Calculated properties

r²SCAN+rVV10 gives the band of the symmetric N-C stretch of CH3 bonded to N (2 modes per cell) at the reacting site after the step O-SiMe3* + ZrCp(NMe2)3 → O-Zr(C5H5)(NMe2)2* + SiMe3(NMe2) (earlier: SiMe3(NMe2) binds at O-H and loses NMe2 as HNMe2) on α-cristobalite SiO2(101) with 4.9 single silanols per nm² (1.6 nm² cell) (remark: the product may have lower forms) a mean length of the bonds involved in the stretch of 1.456 Å and a longitudinal Cartesian force constant between the bonded atoms of 19.3 eV/Å².